DFT results

Q: What does ωB97M-V//ωB97X-D3(BJ) give for gaseous CrF5 (name: chromium pentafluoride) (remark: not checked against measurements; far from the other functionals)?
A: The anion vertical electron detachment energy (VEDE) is 6.25 eV.

Q: What does r²SCAN-D4//ωB97X-D3(BJ) give for gaseous PtOF (name: fluorooxoplatinum) (remark: not checked against measurements)?
A: The anion vertical electron detachment energy (VEDE) is 3.71 eV.

Q: What does ωB97M-V//ωB97X-D3(BJ) give for gaseous Nb(SH)3 (name: tris(sulfanyl)niobium) (remark: not checked against measurements)?
A: The vertical detachment energy of the rearranged negative ion is 2.60 eV.

Task: estimate the B2GP-PLYP-D3(BJ)//ωB97X-D3(BJ) result for gaseous RuCl(CO) (name: carbonylchlororuthenium) (remark: not checked against measurements).
Answer: anion vertical electron detachment energy (VEDE) 2.87 eV

Task: estimate the ωB97M-V//ωB97X-D3(BJ) result for gaseous SF3Cl (name: chlorotrifluorosulfur) (remark: not checked against measurements; spin-contaminated).
Answer: anion vertical electron detachment energy (VEDE) 4.30 eV

Task: estimate the r²SCAN-D4//ωB97X-D3(BJ) result for gaseous (SiF3)2O (name: hexafluorodisiloxane) (remark: not checked against measurements; the ion is at best metastable).
Answer: anion vertical electron detachment energy (VEDE) 2.87 eV

Q: What does r²SCAN-D4//ωB97X-D3(BJ) give for gaseous GeMe3(OCH2CF3) (name: trimethyl(2,2,2-trifluoroethoxy)germane) (remark: not checked against measurements; the ion is at best metastable)?
A: The anion vertical electron detachment energy (VEDE) is 1.46 eV.

Q: What does B2GP-PLYP-D3(BJ)//ωB97X-D3(BJ) give for gaseous RhCl2Br (name: bromodichlororhodium) (remark: not checked against measurements; a ground state's spin is unsure; not a one-electron transition, so may not be a spectrum's first strong band)?
A: The anion vertical electron detachment energy (VEDE) is 4.58 eV.

Q: What does B2GP-PLYP-D3(BJ)//ωB97X-D3(BJ) give for gaseous Rh(Me-amd)(CO) (name: carbonyl(N,N'-dimethylacetamidinato)rhodium) (remark: not checked against measurements; lacks the spin-orbit correction)?
A: The anion vertical electron detachment energy (VEDE) is 2.15 eV.

Task: estimate the ωB97M-V//ωB97X-D3(BJ) result for gaseous NCl2Br (name: bromodichloroamine) (remark: not checked against measurements; spin-contaminated).
Answer: vertical photodetachment energy of the anion (markedly stretched structure) 3.32 eV

Task: estimate the ωB97M-V//ωB97X-D3(BJ) result for gaseous LaCp (name: (cyclopentadienyl)lanthanum) (remark: not checked against measurements; spin-contaminated).
Answer: anion vertical electron detachment energy (VEDE) 0.54 eV

Q: What does ωB97M-V//ωB97X-D3(BJ) give for gaseous CH2ClBr (name: bromochloromethane) (remark: not checked against measurements; spin-contaminated; not a one-electron transition, so may not be a spectrum's first strong band)?
A: The vertical detachment energy (VDE) of the anion as a loosely bound fragment complex is 3.58 eV.